DFT results

Crystal & Symmetry & Theory & Remark & Result \\
\hline
MoTeSe & P$\bar{3}$m1, trigonal & r2SCAN+rVV10 & - & shear elastic modulus 22 GPa; elastic modulus 56 GPa \\
perovskite yttrium scandate & - & r²SCAN & without LO-TO splitting & highest optical phonon frequency at Γ 666 cm-1 \\